Computed values

| Crystal | System | Theory | Remark | Result |
|---|---|---|---|---|
| a-Si<sub>3</sub>N<sub>4</sub> slab terminated by NH<sub>2</sub> (4.3 nm⁻²) and NH (4.3 nm⁻²) | tetrakis(ethylmethylamido)hafnium adsorbed on a full inhibitor layer of acetylacetone (enol) (bound by Hacac + NH2* → C5H7O2* + NH3; 3.4 per nm²), less one molecule per cell,, slab cell with a surface area of 1.16 nm² | transition-state theory on rev-vdW-DF2//r²SCAN+rVV10 | not checked against measurements; crowded by its periodic images; one patch of a glass that a learned potential made; the slab has a lower form; with estimated vibrations | Arrhenius E<sub>des</sub> for intact molecular desorption at 250 °C 0.96 eV; log10 k<sub>des</sub> (k<sub>des</sub> in s⁻¹) for desorption of the intact molecule at 150 °C 10.5; log10 k<sub>des</sub> (k<sub>des</sub> in s⁻¹) for desorption of the intact molecule at 250 °C 12.7 |
| a-HfO<sub>2</sub> with a surface OH coverage of 6.7 per nm² | H2O adsorbed on a full inhibitor layer of 3-hexyne (bound by hexyne + H* → C6H11*; 2.5 per nm²), slab cell with a surface area of 1.19 nm² | transition-state theory on ωB97M-V//r²SCAN+rVV10 | r2SCAN+rVV10 missed its lab check on layers' densities and losses; one patch of a glass that a learned potential made | Arrhenius E<sub>des</sub> for intact molecular desorption at 250 °C 0.92 eV; log10 k<sub>des</sub> (k<sub>des</sub> in s⁻¹) for desorption of the intact molecule at 150 °C 5.6; log10 k<sub>des</sub> (k<sub>des</sub> in s⁻¹) for desorption of the intact molecule at 250 °C 7.7; log10 k<sub>des</sub> (k<sub>des</sub> in s⁻¹) for desorption of the intact molecule at 350 °C 9.1; log10 k<sub>des</sub> (k<sub>des</sub> in s⁻¹) for desorption of the intact molecule at 450 °C 10.1 |
| amorphous SiO2 with 4.1 OH per nm² | acetic acid adsorbed, 1.45 nm² cell | transition-state theory on HSE06-D3(BJ)//r²SCAN+rVV10 | not checked against measurements; one patch of a glass that a learned potential made; the slab has a lower form | Arrhenius E<sub>des</sub> for intact molecular desorption at 250 °C 1.01 eV; log10 k<sub>des</sub> (k<sub>des</sub> in s⁻¹) for desorption of the intact molecule at 150 °C 5.7; log10 k<sub>des</sub> (k<sub>des</sub> in s⁻¹) for desorption of the intact molecule at 250 °C 8.0; log10 k<sub>des</sub> (k<sub>des</sub> in s⁻¹) for desorption of the intact molecule at 350 °C 9.6; log10 k<sub>des</sub> (k<sub>des</sub> in s⁻¹) for desorption of the intact molecule at 450 °C 10.7 |
| bare W(110) | (tert-butylimido)tris(dimethylamido)tantalum adsorbed on a full inhibitor layer of aniline (bound by aniline → C6H6N* + ½ H2; 2.0 per nm²), 1.48 nm² cell | transition-state theory on rev-vdW-DF2//r²SCAN+rVV10 | not checked against measurements; with estimated vibrations | Arrhenius E<sub>des</sub> for intact molecular desorption at 250 °C 0.84 eV; log10 k<sub>des</sub> (k<sub>des</sub> in s⁻¹) for desorption of the intact molecule at 150 °C 9.7; log10 k<sub>des</sub> (k<sub>des</sub> in s⁻¹) for desorption of the intact molecule at 250 °C 11.6; log10 k<sub>des</sub> (k<sub>des</sub> in s⁻¹) for desorption of the intact molecule at 350 °C 12.9 |
| Ru(0001) (clean surface) | isopropoxodimethylaluminium adsorbed on a full inhibitor layer of bis(dimethylamino)dimethylsilane (bound by SiMe2(NMe2)2 → SiC6H17N2* + ½ H2; 1.9 per nm²), slab cell with a surface area of 1.57 nm² | transition-state theory on rev-vdW-DF2//r²SCAN+rVV10 | not checked against measurements; with estimated vibrations | Arrhenius E<sub>des</sub> for intact molecular desorption at 250 °C 1.03 eV; log10 k<sub>des</sub> (k<sub>des</sub> in s⁻¹) for desorption of the intact molecule at 150 °C 7.3; log10 k<sub>des</sub> (k<sub>des</sub> in s⁻¹) for desorption of the intact molecule at 250 °C 9.7; log10 k<sub>des</sub> (k<sub>des</sub> in s⁻¹) for desorption of the intact molecule at 350 °C 11.2 |
| a-Al<sub>2</sub>O<sub>3</sub> with a surface OH coverage of 7.2 per nm² | W(CO)6 adsorbed on a full inhibitor layer of (dimethylamino)trimethylsilane (bound by SiMe3(NMe2) + H* → SiC3H9* + C2H7N; 2.7 per nm²), slab cell with a surface area of 1.11 nm² | transition-state theory on rev-vdW-DF2//r²SCAN+rVV10 | not checked against measurements; one patch of a glass that a learned potential made; the slab has a lower form; with estimated vibrations | Arrhenius E<sub>des</sub> for intact molecular desorption at 250 °C 0.43 eV; log10 k<sub>des</sub> (k<sub>des</sub> in s⁻¹) for desorption of the intact molecule at 150 °C 11.4; log10 k<sub>des</sub> (k<sub>des</sub> in s⁻¹) for desorption of the intact molecule at 250 °C 12.4; log10 k<sub>des</sub> (k<sub>des</sub> in s⁻¹) for desorption of the intact molecule at 350 °C 13.1 |